First-principles data

DFT-PBEsol predicts that CsKRb2Li4Te4 (I4mm) has a wavenumber of the lowest-lying optical phonon at the Brillouin zone centre (negative if imaginary) of 53.33 1/cm, a mean high-frequency relative permittivity of 4.670, a mean long-wavelength refractive index of 2.161 and a birefringence (ne − no) of -0.088. PET-OMat-S (machine-learned potential) predicts that Al2Os2LuB (P4/mmm, no. 123) has a wavenumber of the lowest-lying optical phonon at the Brillouin zone centre (negative if imaginary) of 41.73 1/cm. MACE-MPA-0 (machine-learned potential) gives InVSbF6 (P3, no. 143) a wavenumber of the lowest-lying optical phonon at the Brillouin zone centre (negative if imaginary) of 70.00 1/cm. DFT-HSE06 predicts that Ni2PdIrSi2 (P4mm, no. 99) has a wavenumber of the lowest-lying optical phonon at the Brillouin zone centre (negative if imaginary) of 119.3 1/cm. DFT-PBEsol gives NbAu3SeTe3 (R3m, no. 160) a wavenumber of the lowest-lying optical phonon at the Brillouin zone centre (negative if imaginary) of 36.89 1/cm. DFT (LDA) gives alpha-MoTe2 (shear strain of +4.5% between the [1-100] and [0001] directions) a wavenumber of the lowest-lying optical phonon at the Brillouin zone centre (negative if imaginary) of 22.10 1/cm. PET-OMAD-S (machine-learned potential) gives LiGeP (R3m, no. 160) a wavenumber of the lowest-lying optical phonon at the Brillouin zone centre (negative if imaginary) of -147.5 1/cm. PET-MAD-S 1.6 (machine-learned potential) gives MgRb2I4 (I4/mmm, no. 139) a wavenumber of the lowest-lying optical phonon at the Brillouin zone centre (negative if imaginary) of 25.30 1/cm.